DFT results

Calculations on Y on the Al site next to the Al vacancy in AlN (net spin 2 μB at charge +1 and 3 μB at charge 0, in a metastable form at charge +1) with DD-r2SCAN (remark: the same atoms are lower as another defect; may be a broken-symmetry spin state; the spin is unsure; from an extrapolated curve; such barriers missed their lab check, and real ones can be far lower) yield a height of the crossing point above the initial-state minimum in the configuration coordinate diagram, hole capture at q = 0 of 0.08 eV.

With r2SCAN + Landauer transport, we obtain for fluorite CoSi2 Σ11 (113)[1-10] STGB containing Co substituted for Si (2.13 solute atoms per nm²) (remark: this method missed its lab check on pure metals' clean boundaries; what a magnetic solute adds depends strongly on the functional; the functionals differ on the solute's moment; may not be converged) a spin-up resistance-area product of 2.94 fΩ m² and a specific resistance of the spin-down channel of 3.21 fΩ m².

With PBEsol on r2SCAN geometries, we obtain for slip by 1/3[11-20] on (0001) in TiB2 [P6/mmm] (between atomic planes 1.61 Å apart) (remark: not checked against measurements) a γ_us (normal relaxation only) of 3973 mJ/m².

Calculations on the Ti–Ti solute pair (both atoms on Ir lattice sites) in cubic Ir [Fm-3m, cubic] (108-site supercell, 2.86 Å apart, on lattice sites 2.72 Å apart, sharing 4 host neighbours) with PBEsol on rescaled r2SCAN geometries (remark: the same calculation in r2SCAN missed its lab check on indium's pairs in Cu and Ag; the interaction reaches far, so further shells and periodic images may matter) yield a binding energy (positive for attraction) of -0.460 eV.

With transition-state theory on optB88-vdW//r2SCAN+rVV10, we obtain for dicarbonyl(methylcyclopentadienyl)(nitrosyl)molybdenum adsorbed on O-covered TiN(111) (1 ML O in the sites the next N layer would occupy), 1/3 of the O carrying H (0.93 nm² cell) (remark: not checked against measurements) an Arrhenius parameter E_a of molecular desorption at 250 °C of 0.92 eV, a log10 of the first-order rate constant for molecular desorption in s⁻¹ at 150 °C of 7.2, a log10 of the first-order rate constant for molecular desorption in s⁻¹ at 250 °C of 9.3, a log10 of the first-order rate constant for molecular desorption in s⁻¹ at 350 °C of 10.7 and a log10 of the first-order rate constant for molecular desorption in s⁻¹ at 450 °C of 11.7.

Calculations on the He + Ta system (two neutral atoms in free space) (lowest electronic state found, spin-unrestricted) with scalar-relativistic LDA (remark: unlike r2SCAN's) yield a number of spin-up minus spin-down electrons with the atoms 1.6 Å apart of 3 and a number of spin-up minus spin-down electrons with the atoms 1.8 Å apart of 3.

With HSE06 on r2SCAN geometries, we obtain for a Zn atom (neighbours O at 1.97, 1.98, 2.01 and 2.01 Å; nearest metal Zn at 2.87 Å; 5.08 Å from the defect) at an O vacancy (charge +1; the missing O was bonded to 2 Ga and 1 Zn; nearest metals Ga at 1.9 Å, Zn at 2.6 Å, Ga at 2.9 Å, Zn at 3.1 Å and Zn at 3.2 Å) in amorphous multicomponent oxide with In, Ga and Zn cations in a mole ratio of 1:1:2 (remark: a learned potential made the glass; this form is never the stable one in HSE06) a spin-up minus spin-down s-electron count in the atomic PAW sphere of 0.004 electrons, an α minus β p-electron population in the atom's PAW sphere of 0.003 electrons and a d component of the site-projected spin magnetisation (PAW sphere) of 0.001 electrons.

Calculations on the reaction Ru(hfac)2(CO)2* → Ru(hfac)2(CO)* + CO* on Ru(0001) (hfac: hexafluoroacetylacetonate) with optB88-vdW//rev-vdW-DF2 (remark: the same calculation in rev-vdW-DF2 missed its lab check) yield a transition-state energy relative to the adsorbed reactant of 0.38 eV and a transition-state energy relative to the gas-phase reactant of -3.10 eV.

With HSE06 on r2SCAN+rVV10 geometries, we obtain for Ca-doped monoclinic Hf0.5Zr0.5O2 (P21/c) with Ca on 3.12% of cation sites and charge-compensating vacancies on 1.56% of O sites (clamped to the polar phase's (001) plane at -2% biaxial strain, in its own lowest orientation, one quasi-random Zr16Hf15CaO63 cell) (remark: not checked against measurements) a highest occupied energy level vs. that of the ferroelectric Pca2_1 film, aligned on the anions of -0.08 eV and a CBM position referenced to the CBM of the polar Pca21 film, using anion alignment of 0.07 eV.

With rev-vdW-DF2//r2SCAN+rVV10, we obtain for SiMe3Cl adsorbed on 4H-SiC(0001), with one H on each top Si atom (coverage 1.02 per nm², intact) (remark: not checked against measurements) an energy of adsorption, negative when adsorption is favorable of -0.28 eV.

With scalar-relativistic LDA, we obtain for the Zn + Cd system (two neutral atoms in free space) (lowest electronic state found, relative to the separate atoms) (remark: not checked against measurements) a pair interaction energy at an interatomic distance of 0.8 Å of 402.5 eV, a pair interaction energy at an interatomic distance of 0.9 Å of 254.5 eV, a pair interaction energy at an interatomic distance of 1 Å of 162.8 eV, a pair interaction energy at an interatomic distance of 1.1 Å of 103.9 eV, a pair interaction energy at an interatomic distance of 1.2 Å of 65.99 eV and a pair interaction energy at an interatomic distance of 1.3 Å of 42.41 eV.

Calculations on the reaction H2Se(g) → SeH* + H* (dissociative adsorption) at the two atoms of one dimer (bare Si and bare Si) on otherwise Cl-passivated Si(001)-2×1 surface (2.36 nm² cell) with transition-state theory on rev-vdW-DF2//r2SCAN+rVV10 (remark: r2SCAN+rVV10 missed its lab check on barriers) yield a log k (base 10, s⁻¹) referenced to the adsorbed state, T = 400 °C of 11.8, a log k (base 10, s⁻¹) referenced to the adsorbed state, T = 600 °C of 11.9, a log k (base 10, s⁻¹) referenced to the adsorbed state, T = 800 °C of 12.1 and a log k (base 10, s⁻¹) referenced to the adsorbed state, T = 1000 °C of 12.2.

With DD-PBE0, we obtain for N-doped amorphous In-Ga-O (one N_O, In:Ga = 1:5) (at an O site originally bonded to Ga at 1.84 Å, Ga at 1.90 Å, Ga at 1.98 Å) (remark: a learned potential made the glass; not checked against measurements, and a related check on crystals missed; a single hole may be bound too weakly; one site in one model; includes a lasting rearrangement of the glass) an effective electron–electron correlation energy U of -0.25 eV.

Calculations on H2O2(aq) + Zn(OH)(OSn(OH)3)(H2O)2(aq) → Zn(OH)(OOH)(H2O)2(aq) + Sn(OH)4(aq) (undissociated molecules at 1 mol/L in pure water, no explicit solvent) with r2SCAN-D4/SMD//B3LYP-D4 (remark: checked against only a few measurements) yield a reaction Gibbs energy Δ_rG at 25 °C of 4.3 kJ mol⁻¹.

With PBEsol on r2SCAN geometries, we obtain for Fe diffusing by the vacancy mechanism in cubic RuAl [Pm-3m, cubic] (on Al's site, paired with a vacancy of Al, rich limits set by the pure elements or spontaneous vacancies, ignoring other compounds) (remark: the same calculation in r2SCAN missed its lab check; the vacancy wasn't relaxed in its final electronic state; diffusion in real samples may be far faster) an activation energy of diffusion with equilibrium vacancies, Ru-rich of 6.57 eV and an activation energy of diffusion with equilibrium vacancies, Al-rich of 7.83 eV.

Calculations on the gas-phase dissociation SiH2Ph → SiH2 + Ph with r2SCAN-D4//ωB97X-D3(BJ) (remark: not checked against measurements) yield a 0 K bond dissociation energy of 3.40 eV.

With RPBE//rev-vdW-DF2, we obtain for a (101)-oriented orthorhombic NiSi surface [Pnma, orthorhombic] (outer planes as cut: Si/Ni/Ni/Ni2 at depths of 0.0/0.1/0.2/1.6 Å, axes: 5.2 × 3.4 × 5.6 Å) (remark: not checked against measurements) a surface energy per unit area (at mid-range chemical potentials) of 1.9 J m⁻².

With scalar-relativistic ωB97M-V, we obtain for the Fe + As system (two neutral atoms in free space) (lowest electronic state found, relative to the separate atoms) (remark: not checked against measurements) a pair interaction energy at an interatomic distance of 2 Å of -0.966 eV.

With ωB97M-V//PBE0-D3(BJ), we obtain for the gas-phase reaction ScEt3 + H2O → ScEt2(OH) + C2H6 (remark: not checked against measurements; the reactants first form a complex; the barrier from the reactants' complex may be much higher) a ΔH‡ (298 K), one step, relative to separated reactants of -75.0 kJ mol⁻¹, a G_TS − ΣG(separated reactants) at 298 K and 1 bar, one step of -31 kJ mol⁻¹, a G_TS − ΣG(separated reactants) at 500 K and 1 bar, one step of 0.0 kJ mol⁻¹ and a G_TS − ΣG(separated reactants) at 700 K and 1 bar, one step of 30 kJ mol⁻¹.

Calculations on the addition MoO2Br2(g) + H2O(g) → MoO(OH)2Br2(g) with ωB97X-D3(BJ) yield a Hirshfeld charge of the molybdenum atom in the product of 0.88 e.

Calculations on the H-N pair (interstitial H and interstitial N) in Ta [Im-3m] (108-site supercell, 2.13 Å apart, sharing 3 host neighbours, H beside 4 Ta, N beside 6 Ta) with r2SCAN (remark: not checked against measurements) yield a binding energy (positive for attraction) of -0.496 eV.

Calculations on N on O's site in amorphous In-Ga-Zn oxide (In:Ga:Zn = 1:1:4) (at an O site originally bonded to Ga at 1.83 Å, Zn at 1.98 Å, In at 2.05 Å) with HSE06 (remark: a learned potential made the glass; not checked against measurements, and a related check on crystals missed; one site in one model) yield a (+1/−1) transition level above the valence band of 1.75 eV.

Calculations on Mg3Pt [P63/mmc] (r2SCAN structure) with LAK + Boltzmann transport with a constant relaxation time (remark: the same calculation in r2SCAN missed its lab check on Hall coefficients for a constant mean free path; a component's sign depends on the scattering that is assumed) yield an initial slope dρ_H/dB of the ordinary Hall resistivity for B ∥ a at 295 K (negative if electron-like) of 0.891 ×10⁻¹⁰ m³/C, an initial slope dρ_H/dB of the ordinary Hall resistivity at 295 K for B ∥ c (negative if electron-like) of 2.52 ×10⁻¹⁰ m³/C and an ordinary R_H at 295 K (low-field limit, directional average, negative if electron-like) of 1.43 ×10⁻¹⁰ m³/C.

Calculations on an O atom (bonded to 1 In, 1 Ga and 1 Zn; 2.58 Å from the defect) at interstitial H (charge -1; as H on metal; nearest metals Ga at 1.5 Å, Ga at 2.7 Å, In at 2.8 Å, Ga at 3.0 Å and Ga at 3.0 Å) in amorphous multicomponent oxide with In, Ga and Zn cations in a mole ratio of 1:2:1 with HSE06 on r2SCAN geometries (remark: such values missed their lab check; a learned potential made the glass; usually not the lowest form at this charge; includes a lasting rearrangement of the glass) yield a NQCC C_Q for ¹⁷O of 5.88 MHz.